Simulation summary

At the DFT-r2SCAN level, Al11Ba28 (space group Imm2) shows a closest Ba–Al contact distance of 3.42 Å. At the DFT-r2SCAN level, Pd2CuAu (space group P4/mmm) shows a closest Pd–Cu contact distance of 2.59 Å and a nearest-neighbour Au–Au distance of 2.83 Å. According to r2SCAN+rVV10, PaLa3S7 (space group Cmcm) has a closest Pa–S contact distance of 2.61 Å and a closest La–S contact distance of 2.82 Å. According to DFT-r2SCAN, UCaSbO2 (space group I4mm) has a closest U–O contact distance of 2.19 Å, a closest Ca–O contact distance of 2.35 Å and a closest Ca–Sb contact distance of 3.46 Å. According to r2SCAN+U, W3O7F (space group Cmmm) has a closest W–O contact distance of 1.90 Å and a closest W–F contact distance of 2.14 Å. According to DFT-r2SCAN, TaNpRbO6 (space group Imma) has a closest Ta–O contact distance of 1.95 Å, a closest Np–O contact distance of 2.04 Å and a closest Rb–O contact distance of 3.20 Å. According to DFT-r2SCAN, NiCuAsS2 (space group Cmc21) has a closest Cu–S contact distance of 2.22 Å, a closest Ni–S contact distance of 2.26 Å and a closest As–S contact distance of 2.28 Å. At the DFT-r2SCAN level, GaNb5Ta2 (space group I4/mmm) shows a closest Ta–Nb contact distance of 2.83 Å, a closest Nb–Ga contact distance of 2.85 Å and a nearest-neighbour Nb–Nb distance of 2.85 Å.